bcc-Mo Σ11[1-10](113) STGB with Cu impurities, boundary loaded with 1.01 solute atoms per nm² by RPBE (remark: the same calculation in r2SCAN missed its lab check) -> E_seg at the most stable site (reference: most stable site in bulk Mo, negative = bound) -0.87 eV
N diffusion along the coincidence interface of Mo(110) with N-terminated WC-type TaN(0001), near-coincidence 15:14 cell, rotated through 0.4°, TaN layer under 1.4% and -0.7% in-plane strain by RPBE (remark: the same calculation in r2SCAN missed its lab check; an idealized interface) -> E_seg relative to the most stable bulk Mo site (negative = bound) -1.93 eV